Calculated properties

According to r²SCAN, Cd on Si's site in 4H-SiC [P63mc] (on the 2b site with 4 C neighbours at a mean 1.89 Å) (remark: the spin is unsure; this charge state isn't settled) has a local moment on the Cd atom (charge +1, in its PAW sphere) of 0.21 μB.